Crystal  Symmetry  Functional  Valence band effective density of states Nv at 300 K [cm⁻³]  Energy offset ΔE to the next same-spin valence band [eV]  Absolute energy difference between the majority- and minority-spin VBMs [eV]
LiAgUCl6  P-31c  r2SCAN+U  4e+20  0.00  0.50